Computed values

orthorhombic BPt2 (Pnnm), (110)-oriented surface; RPBE; RPBE adsorption energy of CH3 0.42 eV
Rb2TiI6 (Fm-3m); HSE06; calculated E_g (direct) 1.74 eV
1T-HfTe2 (P-3m1); r2SCAN+rVV10; D_calc 7.78 g cm⁻³; E_hull (compound itself excluded from the hull) -125 meV atom⁻¹; E_coh 4.88 eV per atom; density of states at the Fermi level 0.12 per eV per atom
hexagonal CaSiZn (P-6m2); r2SCAN; volume 21.2 Å³ per atom